Calculations on benzaldehyde adsorbed on bare Ru(0001) (coverage 0.99 per nm², intact) with rev-vdW-DF2 yield a shortest bond from adsorbate C to surface Ru of 2.14 Å.